Computed values

With r2SCAN+rVV10 with HSE06 band edges, we obtain for a film of hexagonal TaB2(10-11) on hexagonal Li3P(10-10) (remark: this method failed a lab check: a barrier's change between two metals on one substrate) a barrier height ΦBn of 0.44 eV and a barrier height ΦBp of 0.84 eV.

With r2SCAN+rVV10 with HSE06 band edges, we obtain for a film of orthorhombic CaTi2O4(010) on monoclinic SrBiO3(011) (remark: this method failed a lab check: a barrier's change between two metals on one substrate) a barrier height ΦBn of 0.60 eV and a barrier height ΦBp of 0.49 eV.

With r2SCAN+rVV10 with HSE06 band edges, we obtain for zircon-type ZrSiO4(100) covered by Pd(111) a barrier height ΦBn of 2.59 eV.

With r2SCAN with HSE06 band edges, we obtain for Si(110) covered by Pt2Si, with segregated In (remark: this method failed its lab check) a barrier height ΦBn of 0.70 eV and a barrier height ΦBp of 0.41 eV.

With r2SCAN with hybrid band edges, we obtain for the Ca0.9Sc0.1O1.05/Ge insulator-semiconductor interface (remark: a learned potential made the glass; this method failed its lab check) a band offset CBM(Ca0.9Sc0.1O1.05) − CBM(Ge) of 2.109 eV and a band offset VBM(Ge) − VBM(Ca0.9Sc0.1O1.05) of 2.244 eV.

Calculations on a film of cubic Fe(100) on cubic LaP(100) with r2SCAN+rVV10 with HSE06 band edges (remark: this method failed a lab check: a barrier's change between two metals on one substrate) yield a barrier height ΦBn of -0.46 eV and a barrier height ΦBp of 0.54 eV.

With r2SCAN with hybrid band edges, we obtain for the Ti0.2Hf0.8O2/GaN insulator-semiconductor interface (remark: a learned potential made the glass; this method failed a lab check: barrier for electrons) a band offset CBM(Hf0.8Ti0.2O2) − CBM(GaN) of 1.257 eV.

With r2SCAN with HSE06 band edges, we obtain for GaP(001) covered by PdTe (remark: this method failed its lab check) a barrier height ΦBn of 1.21 eV and a barrier height ΦBp of 1.02 eV.